Calculated properties

SiF4/WSi2(112) adsorption system (tetragonal phase, Si-terminated, 14.5 Si/nm² preadsorbed), 1.24 nm² surface supercell by rev-vdW-DF2 (remark: this method missed its lab check on clean surfaces; an adsorbed state may be short-lived; the search may have missed a lower arrangement of the layer) -> energy of adsorption (negative = exothermic) -0.25 eV, weakening of adsorption relative to the clean surface (positive if weaker) -0.04 eV